{"formula": "AlN(10-10), with one NH2 on each top Al and one H on each top N", "case": "surface N atom (bonded to 3 H and Al; donating 2 H bonds to F, donating an H bond to N; 0.1 Å above the adsorbate-free surface's top heavy atom) beside intact adsorbed WF6, coverage 1.08 per nm²", "xc": "PBEsol ΔSCF on r2SCAN+rVV10 geometries", "remark": "its lab check passed, but had no case like this; at best metastable, as a reacted form is lower; a bond of the surface opens", "core-level N 1s binding energy (from the vacuum level of the adsorbate-free surface, calibrated to one measured line) [eV]": 404.04, "core-level N 1s binding-energy shift (relative to the substrate's own line) [eV]": 3.10}